Calculations on Sr₈PtGa₂ [C2/m] with r2SCAN+rVV10 yield a formation energy per atom of -0.33 eV per atom.
Calculations on SrNiCuSi [P-6m2] with r²SCAN yield a Re(ε) at 633 nm of -3.7 and an imaginary part of the dielectric function at 633 nm of 8.7.
Calculations on barium hexathiohypodiphosphate [P2₁/c] with r2SCAN+rVV10 yield an elastic shear modulus of 14.6 GPa, an elastic modulus (E) of 37.4 GPa, a transverse contraction ratio of 0.28, a theoretical density of 3.44 g/cm³, a B of 26.3 GPa and an A^U of 1.6.
Calculations on manganese titanate [C2/m] with r2SCAN+U yield a magnetization M of 0.00 μB per atom.
With r2SCAN+rVV10, we obtain for C₁₄H₂₀O₃S [C2] an average electron effective mass of 7.60 m₀.
With r²SCAN, we obtain for HoReB4 [Pbam] a product of resistivity and electron mean free path along the least favourable axis of 44.0 ×10⁻¹⁶ Ω m².
With r²SCAN, we obtain for pucherite (bismuth vanadate) an electron mass parallel to the a-axis of 0.87 m₀, a me*[001] of 1.8 m₀ and an effective electron mass in the b direction of 42 m₀.
Calculations on SrMnPdGe₂ [I4̄m2] with r²SCAN yield a mean atomic volume of 19.8 Å3/atom.
With HSE06, we obtain for C₄H₃AgN₂O [P2₁/c] a calculated smallest direct gap of 4.03 eV and a calculated band gap including spin-orbit coupling of 3.78 eV.
With r²SCAN, we obtain for KBaAu₂H₆ [C2/c] a Re(ε) at 633 nm of 2.6 and an imaginary part of the dielectric function at 633 nm of 1.8.
With r²SCAN, we obtain for La₂Rh₃PdAs₄ [P4̄m2] a B of 135 GPa.
With r²SCAN, we obtain for HfTiCu3 [P4/nmm] a magnitude of the Ti quadrupole coupling constant of 12.9 MHz and a highest pure quadrupole resonance frequency of titanium of 2.77 MHz.
Calculations on YbRh2 [Fd-3m] with r²SCAN yield a NN Rh–Rh separation of 2.64 angstrom and a nearest-neighbour Yb–Rh distance of 3.09 angstrom.
With r2SCAN+rVV10, we obtain for Ni₂SnTe₃ [P3̄m1] a Re(ε) at 633 nm of -9.2 and an imaginary part of the dielectric function at 633 nm of 20.
Calculations on CmCu₂P₂ [P3̄m1] with r²SCAN yield a total magnetic moment of 6.61 μB per formula unit, a saturation magnetization of 0.90 T and a spin polarization P at the Fermi energy of -2 %.
Calculations on Fe3Rh4Ge [P4/mmm] with r²SCAN yield an avg. Bader vol. (Fe) of 10.2 Å^3, an avg. Bader vol. (Rh) of 16.0 Å^3 and an avg. Bader vol. (Ge) of 12.3 Å^3.